- CdHg3Se4 in P-43m, ε_biax = -1% in the (001) plane: PBEsol0 calculated band gap 0.00 eV
- rutile HfO2, ε_biax = -3% in the (001) plane: HSE06@PBE calculated band gap 5.78 eV [observed: HfO2 (phase not stated): band gap = 6.0 eV (gate oxide)]